vdW-DF3-opt2 gives a neutral Pd vacancy (site 2 of 2) in CaPd6In6 (C2/m) (26-atom cell, from the pure elements) (remark: doubtful: it includes the strain energy of another functional's geometry) an energy of formation of 1.45 eV.
PBEsol gives ZrTiCo2Ni12 (I4/mmm) a D_calc of 8.910 g/cc, a mean nearest-neighbour distance of 2.444 Å, a lattice constant a of 7.105 Å, a c-axis lattice parameter of 7.098 Å, an average distance from Ti to its 12 nearest neighbors of 2.516 Å and an average distance from Zr to its 12 nearest neighbors of 2.572 Å.
HSE06 predicts that Si incorporated on the Ga sublattice (next to 3 As and 1 P) in In5Ga3PAs7 (Pmm2) (1 of 6 replaced) has a calculated largest energy gap near the Fermi level of 0.444 eV and a calculated energy gap between occupied and unoccupied states of 0.000 eV.
BEEF-vdW gives a neutral W monovacancy (next to 2 Mo and 6 W) in ordered W0.875Mo0.125 (Im-3m) (32 atoms/cell) a DOS within ~0.4 eV of E_F of 0.498 states/eV per atom.
PBEsol gives K3Na3BiSb (Cm) a formation enthalpy of -0.40 eV/atom.
r²SCAN predicts that Ta4VS8 (Cm) has a maximum local spin moment of 2.143 Bohr magnetons.
HISS gives a (11-20)-oriented InAlSbAs surface (P3m1) (d_slab = 13.0 Å) a calculated E_gap of 1.65 eV.
PBEsol predicts that a neutral O monovacancy (site 3 of 3) in Ba2Ta2O7 (C2/m) (33 atoms/cell) has a calculated largest energy gap near the Fermi level of 2.616 eV and a calculated energy gap between occupied and unoccupied states of 1.820 eV.